Computed values

| Crystal | Symmetry | Theory | Remark | Result |
|---|---|---|---|---|
| Na2PbS2 (sodium lead sulfide) | P-3m1 | r2SCAN | - | hole effective mass (harmonic mean over directions) 1.001 m₀ |
| LaBS3 | C2/m | PBEsol | - | hole effective mass (harmonic mean over directions) 0.639 m₀ |
| Bi2Ba2O2TeS2 | C2/m | r2SCAN | doubtful | hole effective mass (harmonic mean over directions) 0.606 m₀ |
| Al2SiS | I-42d | r2SCAN | - | hole effective mass (harmonic mean over directions) 0.597 m₀; Hill-averaged shear modulus GH 38.78 GPa; E_VRH 98.62 GPa; elastic modulus C11 103.8 GPa; elastic modulus C12 58.87 GPa |
| KCsLi2S2 (potassium cesium lithium sulfide) | P4mm | PBEsol | - | hole effective mass (harmonic mean over directions) 1.048 m₀; Hill-averaged shear modulus GH 13.51 GPa; E_VRH 33.64 GPa; elastic modulus C11 52.74 GPa; elastic modulus C12 8.76 GPa |
| Fr2BaSrF6 (francium barium strontium fluoride) | Fm-3m | r2SCAN | doubtful | hole effective mass (harmonic mean over directions) 1.529 m₀ |
| SrCa2NSb | P4/mmm | GLLB-SC | - | hole effective mass (harmonic mean over directions) 0.264 m₀ |
| Hg2AgBTe4 | I-4 | mBJ | - | hole effective mass (harmonic mean over directions) 0.140 m₀ |
| Rh2Ti2SbAs | P-4m2 | r2SCAN | - | hole effective mass (harmonic mean over directions) 0.592 m₀ |
| Li4PbSb2 (lithium lead antimonide) | R-3m | PBEsol | - | hole effective mass (harmonic mean over directions) 0.379 m₀; Hill-averaged shear modulus GH 22.08 GPa; E_VRH 54.52 GPa; elastic modulus C11 70.55 GPa; elastic modulus C12 11.28 GPa |
| Cd4HgS5 | I-4 | r2SCAN | - | hole effective mass (harmonic mean over directions) 0.301 m₀ |
| ZnBiInS4 (zinc bismuth indium sulfide) | Imma | PBEsol | doubtful | hole effective mass (harmonic mean over directions) 0.765 m₀ |
| HgLiSeI | R3m | r2SCAN-L | - | hole effective mass (harmonic mean over directions) 0.165 m₀ |
| ZnMgGe2As4 | Pc | r2SCAN+rVV10 | - | hole effective mass (harmonic mean over directions) 0.179 m₀; enthalpy of mixing ΔH_mix from the Pna21 end members ZnGeAs2 and MgGeAs2 8.787 meV/atom |
| ScNiAs | F-43m | LDA | - | hole effective mass (harmonic mean over directions) 0.322 m₀; Hill-averaged shear modulus GH 80.54 GPa; E_VRH 202.9 GPa; elastic modulus C11 241.6 GPa; elastic modulus C12 89.98 GPa |
| Sr4TeSe3 | Pmmm | mTASK | - | hole effective mass (harmonic mean over directions) 0.567 m₀ |